{"compound": "C16H16N2O3", "space_group": "P-1", "method": "r2SCAN+rVV10 shifted to the HSE06 gap", "photon energy at which the direct absorption coefficient reaches 1 μm⁻¹ [eV]": 3.46, "calculated E_onset − E_g [eV]": 0.08, "photon energy at which the direct absorption coefficient reaches 10 μm⁻¹ [eV]": 3.53, "linear absorption coefficient (direct transitions, 589 nm) [per μm]": 0.00, "ideal PCE at 0.5 μm absorber thickness (direct transitions only) [%]": 1.4}
{"compound": "BaLaAgCl6", "space_group": "#163", "method": "r2SCAN+rVV10 shifted to the HSE06 gap", "photon energy at which the direct absorption coefficient reaches 1 μm⁻¹ [eV]": 5.35, "calculated E_onset − E_g [eV]": 0.05, "photon energy at which the direct absorption coefficient reaches 10 μm⁻¹ [eV]": 5.41, "linear absorption coefficient (direct transitions, 589 nm) [per μm]": 0.00, "ideal PCE at 0.5 μm absorber thickness (direct transitions only) [%]": 0.0}
{"compound": "RbLiMnBr4", "space_group": "#11", "method": "r2SCAN+U+rVV10 shifted to the HSE06 gap", "photon energy at which the direct absorption coefficient reaches 1 μm⁻¹ [eV]": 4.83, "calculated E_onset − E_g [eV]": 0.12, "photon energy at which the direct absorption coefficient reaches 10 μm⁻¹ [eV]": 5.46, "linear absorption coefficient (direct transitions, 589 nm) [per μm]": 0.00, "ideal PCE at 0.5 μm absorber thickness (direct transitions only) [%]": 0.0}
{"compound": "Cs2LiHSe", "space_group": "#38", "method": "r2SCAN+rVV10 shifted to the HSE06 gap", "photon energy at which the direct absorption coefficient reaches 1 μm⁻¹ [eV]": 3.77, "calculated E_onset − E_g [eV]": 0.58, "photon energy at which the direct absorption coefficient reaches 10 μm⁻¹ [eV]": 4.05, "linear absorption coefficient (direct transitions, 589 nm) [per μm]": 0.00, "ideal PCE at 0.5 μm absorber thickness (direct transitions only) [%]": 1.0}
{"compound": "C8H7Br3N2O3", "space_group": "#2", "method": "r2SCAN+rVV10 shifted to the HSE06 gap", "photon energy at which the direct absorption coefficient reaches 1 μm⁻¹ [eV]": 4.15, "calculated E_onset − E_g [eV]": 0.05, "photon energy at which the direct absorption coefficient reaches 10 μm⁻¹ [eV]": 4.42, "linear absorption coefficient (direct transitions, 589 nm) [per μm]": 0.00, "ideal PCE at 0.5 μm absorber thickness (direct transitions only) [%]": 0.0}
{"compound": "(H3O)(H2)Cl·2H2O", "space_group": "#9", "method": "r2SCAN+rVV10 shifted to the HSE06 gap", "photon energy at which the direct absorption coefficient reaches 1 μm⁻¹ [eV]": 7.76, "calculated E_onset − E_g [eV]": 0.14, "photon energy at which the direct absorption coefficient reaches 10 μm⁻¹ [eV]": 8.02, "linear absorption coefficient (direct transitions, 589 nm) [per μm]": 0.00, "ideal PCE at 0.5 μm absorber thickness (direct transitions only) [%]": 0.0}
{"compound": "Ba3CaO4", "space_group": "#38", "method": "r2SCAN shifted to the HSE06 gap", "photon energy at which the direct absorption coefficient reaches 1 μm⁻¹ [eV]": 4.17, "calculated E_onset − E_g [eV]": 0.41, "photon energy at which the direct absorption coefficient reaches 10 μm⁻¹ [eV]": 4.94, "linear absorption coefficient (direct transitions, 589 nm) [per μm]": 0.00, "ideal PCE at 0.5 μm absorber thickness (direct transitions only) [%]": 0.1}
{"compound": "C12H10Na2O6P2", "space_group": "#15", "method": "r2SCAN+rVV10 shifted to the HSE06 gap", "photon energy at which the direct absorption coefficient reaches 1 μm⁻¹ [eV]": 4.04, "calculated E_onset − E_g [eV]": 0.03, "photon energy at which the direct absorption coefficient reaches 10 μm⁻¹ [eV]": 4.06, "linear absorption coefficient (direct transitions, 589 nm) [per μm]": 0.00, "ideal PCE at 0.5 μm absorber thickness (direct transitions only) [%]": 0.0}
{"compound": "Mn2HfF8", "space_group": "C2/m", "method": "r2SCAN+U shifted to the HSE06 gap", "photon energy at which the direct absorption coefficient reaches 1 μm⁻¹ [eV]": 6.37, "calculated E_onset − E_g [eV]": 0.56, "photon energy at which the direct absorption coefficient reaches 10 μm⁻¹ [eV]": 7.71, "linear absorption coefficient (direct transitions, 589 nm) [per μm]": 0.00, "ideal PCE at 0.5 μm absorber thickness (direct transitions only) [%]": 0.0}
{"compound": "LuPS4", "space_group": "P-1", "method": "r2SCAN+rVV10 shifted to the HSE06 gap", "photon energy at which the direct absorption coefficient reaches 1 μm⁻¹ [eV]": 3.43, "calculated E_onset − E_g [eV]": 0.38, "photon energy at which the direct absorption coefficient reaches 10 μm⁻¹ [eV]": 4.22, "linear absorption coefficient (direct transitions, 589 nm) [per μm]": 0.00, "ideal PCE at 0.5 μm absorber thickness (direct transitions only) [%]": 1.9}
{"compound": "PtH14C10O4", "space_group": "#2", "method": "r2SCAN+rVV10 shifted to the HSE06 gap", "photon energy at which the direct absorption coefficient reaches 1 μm⁻¹ [eV]": 3.65, "calculated E_onset − E_g [eV]": 0.14, "photon energy at which the direct absorption coefficient reaches 10 μm⁻¹ [eV]": 3.82, "linear absorption coefficient (direct transitions, 589 nm) [per μm]": 0.00, "ideal PCE at 0.5 μm absorber thickness (direct transitions only) [%]": 0.7}
{"compound": "Zn2Pt3O8", "space_group": "#12", "method": "r2SCAN shifted to the HSE06 gap", "photon energy at which the direct absorption coefficient reaches 1 μm⁻¹ [eV]": 2.99, "calculated E_onset − E_g [eV]": 0.21, "photon energy at which the direct absorption coefficient reaches 10 μm⁻¹ [eV]": 3.49, "linear absorption coefficient (direct transitions, 589 nm) [per μm]": 0.00, "ideal PCE at 0.5 μm absorber thickness (direct transitions only) [%]": 4.3}